Simulation summary

1. Al2BP2As (space group I-4m2): PET-MAD-S 1.6+D3(BJ) (machine-learned potential) (remark: without LO-TO splitting) highest zone-center phonon frequency 653 cm-1
2. ZrMoSeTe3 (space group P3m1), neutral zirconium antisite on the molybdenum site, 24-atom cell, from the pure elements: SevenNet-0 (machine-learned potential) (remark: doubtful: it includes the strain energy of another functional's geometry) formation energy -1.46 eV
3. ordered Mg0.5Hg0.5GaAlS3Se (space group P1): revPBE0 (remark: doubtful: it includes the strain energy of another functional's geometry) energy of mixing from HgGaAlS3Se and MgGaAlS3Se in the P1 structure 0.405 meV/atom
4. Sb2Se2Te (space group R-3m): r2SCAN+D3(BJ) lattice constant a 4.113 Å, lattice constant c 29.74 Å; vs experimental value: a = 4.105 Å (tetradymite type)